8-formula-unit cell of brookite TiO2 with 6 Zr substituted for Ti, one quasi-random cell, stress-free / HSE06 on r2SCAN+rVV10 geometries (remark: the same calculation in r2SCAN+rVV10 missed its lab check; the brookite cell is probably only metastable; these methods wrongly put other TiO2 phases below rutile; the brookite cell's phonons weren't tested) / energy difference ΔE relative to the rutile structure -33.7 meV per formula unit
anatase TiO2 co-doped with 1 Lu on Ti and 1 F on O sites per 8 formula units, lowest arrangement found, stress-free / PBEsol (remark: the same calculation in r2SCAN+rVV10 missed its lab check; these methods wrongly put other TiO2 phases below rutile) / energy difference ΔE relative to the rutile structure -60.3 meV per formula unit